Simulation summary

slab of Si₀.₅Ge₀.₅(100)-(2×1) with each dimer atom capped by a single H and HF subsequently added at an areal density of 3.3 nm⁻², recoil ejection of H from the surface, T = 0 K, cell area A = 1.22 nm², outward recoil ⊥ surface, H bound to 1 surface Ge, height −1.79 Å relative to the topmost atom
functional: r²SCAN
remark: Bader's method divides the host's own bonds unreliably
mean Bader charge on the bonded Ge neighbors before the kick: 0.14 e

VN (space group P-6m2), Mo on V's site, rich limits set by the pure elements or spontaneous vacancies, ignoring other compounds
functional: r²SCAN
remark: not checked against measurements
solution energy of Mo under V-rich conditions, relative to bulk Mo: 1.29 eV
solution energy of Mo under N-rich conditions, relative to bulk Mo: -1.41 eV

decomposition of surface-bound IrF₂ to surface-bound IrF and fluorine adatom on Ir(100)
functional: harmonic transition-state theory on RPBE//rev-vdW-DF2
log10(k_f/s⁻¹) at 200 °C: 10.8
log10(k_f/s⁻¹) at 300 °C: 11.1
log10(k_f/s⁻¹) at 400 °C: 11.3
log10 k_b (s⁻¹ per site, unit coverages) at 300 °C: 6.8

hafnium oxide (space group Pca2₁, No. 29), Sr atom occupying a Hf lattice site neighboring a Sc atom occupying a Hf lattice site, ground-state structure at each charge state q
functional: HSE06
remark: not checked against measurements
change in defect formation energy at -1.5% volumetric strain under hydrostatic deformation, charge state -1, Fermi level at the VBM: 294 meV
change in defect formation energy at +1.5% volumetric strain under hydrostatic deformation, charge state -1, Fermi level at the VBM: -292 meV
change in defect formation energy at -2% biaxial strain in the (001) plane for charge state -1, with the Fermi level at the VBM: 325 meV
change in defect formation energy at +2% biaxial strain in the (001) plane for charge state -1, with the Fermi level at the VBM: -380 meV
change in defect formation energy at -1% strain under uniaxial stress along [100], charge state -1, Fermi level at the VBM: 64 meV
change in defect formation energy at +1% strain under uniaxial stress along [100], charge state -1, Fermi level at the VBM: -68 meV

interstitial molecular N₂ in amorphous In-Ga-Zn-O with In:Ga:Zn of 1:1:2, void-adjacent site where it sits as molecular N₂ in charge state 0, neither N bonded to a metal, E_F at the CBM, relative to N₂ gas
functional: HSE06 (relaxed in HSE06)
remark: a learned potential made the glass; not checked against measurements; without dispersion; one site in one model
E_f (q = 0): 1.25 eV

Ru(0001), with a quarter layer of O in hcp hollows (2×2), band of the wag of CH2 bonded to C and two Ru (mixed with the rock of CH3 bonded to C; one mode per cell) at the reacting site after the step ZnEt2 → ZnEt* + Et*, in-plane cell area of 1.0 nm²
functional: r2SCAN+rVV10
remark: the product may have lower forms
relative contribution of the named vibration to the band: 47 %

tetragonal (P42/nmc) HfO2 with Sr on 6.25% of the cation sites and compensating vacancies on 3.12% of the O sites, clamped to the polar phase's (001) plane at 0% biaxial strain, in its own lowest orientation, one quasi-random Hf30Sr2O62 cell
functional: LDA
remark: the same calculation in r2SCAN+rVV10 missed its lab check; the tetragonal cell is distorted, and is tetragonal only on average
relative energy with respect to the ferroelectric Pca2_1 film: -5.3 meV per formula unit

Rh (space group Fm-3m), Mn-Mn pair (Mn on Rh's site), 108-site supercell, 3.78 Å apart, on lattice sites 3.81 Å apart, sharing 4 host neighbours, parallel moments
functional: r²SCAN
relaxation volume change ΔV_rel on pairing: 0.0 Å3
largest displacement among the host lattice atoms: 0.01 Å
Bader charge on Mn: 0.89 e
shortest Mn-Rh interatomic distance: 2.68 Å
off-center displacement of Mn: 0.01 Å

cleavage of the Si–Ge bond by aqueous OH⁻ in the SiF₃-Ge(GeH₃)₃ cluster model of SiGe, associative attack at 1 molar etchant, with 3 more water molecules included explicitly
functional: PBE0-D3(BJ)/SMD//B3LYP-D4
remark: this method missed its lab check; no saddle was found, so a constrained structure stands in for it
Gibbs energy of activation for TS1 measured from the separated reactants (Si-O formation and H transfer, 25 °C): 41.0 kJ mol⁻¹

isolated W adatom on Cu(100) with 25% Ta in the top layer
functional: PBEsol
remark: not checked against measurements; a lower site may have been missed; the adatom is metastable, as it's lower once it enters or rearranges the surface; it may sink or react before it hops; the adatom is partly embedded, or the surface buckles under it; probably depends on the cell's size; the added element's arrangement is assumed
E_a for hopping along the fast-diffusion direction: 0.577 eV

hydroxylated α-Al₂O₃(0001) (15.3 bridging OH/nm²), band of the antisymmetric C-H stretch of CH2 bonded to C and Ru (2 modes per cell) at the reacting site after the step Ru(dmbd)(CO)3 → Ru(dmbd)(CO)2* + CO (dmbd = 2,3-dimethylbutadiene), in-plane cell area of 1.4 nm²
functional: r2SCAN+rVV10
remark: such values missed their lab check in r2SCAN+rVV10; the product may have lower forms
lowest harmonic frequency in the band: 3146 cm⁻¹
position of the band's highest-lying mode in the harmonic approximation: 3152 cm⁻¹

germanium, substitutional Cr, at the measured lattice, charge 0, spin 1, about Td symmetry, nucleus: Ge with 4 Ge at 2.45 Å, 7.97 Å from the atom with the most spin, mean of 12 alike
functional: r2SCAN on HSE06 geometries
remark: may be spin-contaminated
atomic spin population (Voronoi partitioning): -0.009 electrons

amorphous In-Zn-O with In:Zn = 1:2, 84 O atoms, melt-quench model no. 6, without defects
functional: HSE06 on r2SCAN geometries
remark: such values missed their lab check; a learned potential made the glass
absolute oxygen-17 quadrupolar coupling C_Q averaged over all oxygen atoms: 2.80 MHz
mean absolute ¹⁷O quadrupolar coupling constant C_Q over the 10 sites coordinated by 3 metal atoms: 4.37 MHz
mean absolute ¹⁷O quadrupolar coupling constant C_Q over the 73 sites coordinated by 4 metal atoms: 2.60 MHz

Si(100)-(2×1):H (one H per dimer atom), reaction Si-H* + AlH3(NMe3) → Si-AlH2(NMe3)* + H2 (ligand exchange on a hydrogen-ended surface), in-plane supercell area of 1.18 nm²
functional: r2SCAN+rVV10
remark: not checked against measurements; includes a rearrangement after desorption
overall barrier E_b (biggest climb from any state to a downstream state, up to and including desorption): 1.16 eV

4H-silicon carbide, Sc atom occupying a Si lattice site neighboring a S atom occupying a C lattice site, ground-state structure at each charge state q
functional: HSE06
remark: not checked against measurements
charge-state +1 relaxation volume, Fermi level pinned to the valence band edge: 17.9 Å3
trace of the relaxation volume tensor for q = +1, E_F at the CBM: 18.2 Å3
dE_f/dε_∥ ((001) biaxial strain, tension positive, charge state +1, E_F = E_VBM): -656 meV/%
∂E_form/∂ε for [100] uniaxial loading with free lateral relaxation, tensile strain positive, charge +1, Fermi energy at the VBM: -260 meV/%

initially bare Al(111), then modified (added O: 4.8 per nm²), recoil ejection of Al from the surface, kick along the outward normal to the Al atom, which has 8 Al-Al and 2 Al-O bonds to the surface and lies 0.70 Å below the highest atom, 0.83 nm² cell at 0 K, one trajectory after a recoil of 6.754 eV
functional: r2SCAN molecular dynamics
magnetic moment from the spin density inside the Al's atomic spheres at a simulation time of 66.42 fs: 0.00 Bohr magnetons
magnetic moment from the spin density inside the Al's atomic spheres at a simulation time of 83.76 fs: 0.06 Bohr magnetons
magnetic moment from the spin density inside the Al's atomic spheres at a simulation time of 104.76 fs: 0.10 Bohr magnetons
magnetic moment from the spin density inside the Al's atomic spheres at a simulation time of 128.76 fs: 0.11 Bohr magnetons